First-principles data

With r²SCAN, we obtain for the (100) surface plane of tetragonal CsH₄KPd (space group No. 119) (6.1 Å thick film) a calculated min. direct gap of 3.404 eV.